Calculated properties

1. TlTaTi2 (130) surface (Cmcm): r2SCAN γ_surf 1.84 J/m2
2. Li4Pr3Ge4 (Immm), (015) surface: r2SCAN (remark: perhaps lowered by a distortion) γ_surf 1.06 J/m2
3. ErOF (erbium oxyfluoride) (R-3m), (0001) surface plane: r2SCAN γ_surf 0.54 J/m2
4. L-antimony(III) oxyfluoride (102) surface (Pnma): r²SCAN+rVV10 γ_surf 0.24 J/m2